Calculations on the (103) surface of WGe2 in I4/mmm with r2SCAN yield a surface energy σ of 1.77 J/m^2. With r2SCAN+rVV10, we obtain for the (0001) surface of RbIrS2 in R-3m (remark: may be polar) a surface energy σ of 1.33 J/m^2. Calculations on the (11-1) surface of TlSeS in C2 with r2SCAN+rVV10 yield a surface energy σ of 0.32 J/m^2. Calculations on the (101) surface of Mg2Pd2Ga in Immm with r2SCAN yield a surface energy σ of 1.15 J/m^2. With r2SCAN, we obtain for the (121) surface of Zr3Si in P42/n a surface energy σ of 2.00 J/m^2. Calculations on the (010) surface of In2AlN3 in Cm with r2SCAN yield a surface energy σ of 1.52 J/m^2. With r2SCAN, we obtain for the (20-23) surface of ordered Zr0.5Ti0.5As in P63mc a surface energy σ of 1.38 J/m^2. With r2SCAN, we obtain for the (010) surface of CoPd5 in Cmmm a surface energy σ of 1.64 J/m^2. Calculations on the (221) surface of Pt2ZnGa in Fm-3m with r2SCAN+rVV10 yield a surface energy σ of 1.43 J/m^2. Calculations on the (112) surface of ordered ZnTe0.5Se0.5 in P-4m2 with r2SCAN+rVV10 yield a surface energy σ of 0.46 J/m^2. Calculations on the (010) surface of Sc2BiTe in Pbcm with r2SCAN yield a surface energy σ of 0.75 J/m^2. Calculations on the (201) surface of CaMg4Sn2 in P42/mnm with r2SCAN yield a surface energy σ of 0.70 J/m^2. Calculations on the (130) surface of BaRhSn4 in Cmcm with r2SCAN yield a surface energy σ of 0.52 J/m^2. Calculations on the (100) surface of SmBi3S6 in P21/m with r2SCAN+rVV10 yield a surface energy σ of 0.44 J/m^2. Calculations on the (10-10) surface of ZrN in P63/mmc with r2SCAN yield a surface energy σ of 2.09 J/m^2. Calculations on the (110) surface of YRh2Si in Fm-3m with r2SCAN yield a surface energy σ of 0.78 J/m^2. Calculations on the (101) surface of Ta4C3 in C2/m with r2SCAN yield a surface energy σ of 2.30 J/m^2. Calculations on the (110) surface of Nb3B4 in Immm with r2SCAN yield a surface energy σ of 2.92 J/m^2. Calculations on the (112) surface of YCu2Sn2 in P4/nmm with r2SCAN yield a surface energy σ of 0.91 J/m^2. With r2SCAN+rVV10, we obtain for the (131) surface of As2Se5 in Fdd2 a surface energy σ of 0.23 J/m^2. With r2SCAN, we obtain for the (101) surface of Ta5Ge3 in I4/mcm a surface energy σ of 1.91 J/m^2. Calculations on the (22-1) surface of Rb3BP2 in C2/c with r2SCAN yield a surface energy σ of 0.24 J/m^2. Calculations on the (010) surface of Tm2CdIn5 in Pbam with r2SCAN yield a surface energy σ of 0.94 J/m^2. Calculations on the (110) surface of MgAg5Al2 in I4/mmm with r2SCAN yield a surface energy σ of 0.92 J/m^2. With PBEsol, we obtain for the (11-23) surface of Zr2NiAl3 in R-3m (no spin) a surface energy σ of 1.96 J/m^2. Calculations on the (110) surface of Fe3Ga4 in C2/m with r2SCAN yield a surface energy σ of 1.52 J/m^2. With r2SCAN+rVV10, we obtain for the (0001) surface of InSbTe2 in R-3m a surface energy σ of 0.38 J/m^2. With r2SCAN+rVV10, we obtain for the (0001) surface of In3AsS3 in R3m a surface energy σ of 0.33 J/m^2. With r2SCAN, we obtain for the (210) surface of Na3TeF in Pm-3m a surface energy σ of 0.50 J/m^2. With r2SCAN, we obtain for the (01-18) surface of Zr4PbC3 in R-3m a surface energy σ of 1.45 J/m^2. With r2SCAN+rVV10, we obtain for the (33-1) surface of Cd2ZnTe3 in Cc a surface energy σ of 0.39 J/m^2. With r2SCAN, we obtain for the (102) surface of MgAl2Te4 in I-4 a surface energy σ of 0.45 J/m^2.